Compound; Symmetry; Method; E_f [eV per atom]
Al3 As4 Ga1; P-43m; DFT-LDA; -0.45
Ge1 Si3 W2; Amm2; GGA-PBE; -0.21